BaZr(BO3)2 (R-3) / hybrid DFT (HSE06) / computed band gap 6.16 eV
KSb5S8 (Pc, #7) / hybrid DFT (HSE06) / computed band gap 2.20 eV [observed: optical gap 1.82 eV (crystalline)]
Ba4Sc2Si2O11 (R-3m, #166) / hybrid DFT (HSE06) / computed band gap 5.89 eV
LiSiB6 (Cmce, #64) / r2SCAN+rVV10 / computed band gap 1.82 eV
KSi (potassium silicide) (I4_1/acd, #142) / hybrid DFT (HSE06) / computed band gap 1.81 eV
Cs5AgP2 (P63/mmc) / hybrid DFT (HSE06) / computed band gap 0.88 eV
Na8Th3ZrTe12 (C2, #5) / DFT (r2SCAN) / computed band gap 1.55 eV
TaN2H2 (R3m, #160) / r2SCAN+rVV10 / computed band gap 0.29 eV
Na2Zn3Sn2S8 (P-4, #81) / DFT (r2SCAN) / computed band gap 1.92 eV
Ba2PdGeSi2 (Fmmm, #69) / r2SCAN+rVV10 / computed band gap 0.00 eV
Pb3Zr2TiO9 (P3m1, #156) / r2SCAN+rVV10 / computed band gap 3.20 eV
La8Ti7WMoSb7O48 (P312, #149) / DFT (r2SCAN) / computed band gap 0.42 eV
Sc2ZrO5 (C2/c, #15) / DFT (r2SCAN) / computed band gap 4.41 eV
CaY3ZnInSe8 (Pmn2_1, #31) / hybrid DFT (HSE06) / computed band gap 2.73 eV
GdY2Sc2ZrO8(O2)2 (Cm, #8) / hybrid DFT (HSE06) / computed band gap 2.78 eV
Cs2Rb2BaSrTh2O8 (P2, #3) / hybrid DFT (HSE06) / computed band gap 4.38 eV
Ba3Ta5ReO9(PO4)6 (P1, #1) / DFT (r2SCAN) / computed band gap 0.62 eV
ZnO (zinc(II) oxide) (Pmmn, #59) / DD-r2SCANH with spin-orbit coupling / computed band gap 3.37 eV [observed: ZnO (phase not stated): band gap 3.2 eV (probably optical gap)]
Sn3Ge20 (Pm-3n) / r2SCAN+rVV10 / computed band gap 1.38 eV
CoSbAs (P2_1/c, #14) / r2SCAN+rVV10 / computed band gap 0.14 eV
Pb8Ti15TcO39N (Pm, #6) / r2SCANh / computed band gap 2.07 eV
ThRu2P2 (Pnma) / hybrid DFT (HSE06) / computed band gap 0.56 eV
Lu2Zr2O7 (C2/m, #12) / DFT (r2SCAN) / computed band gap 4.64 eV
Cd14SiTe16 (I-42m, #121) / hybrid DFT (HSE06) / computed band gap 1.31 eV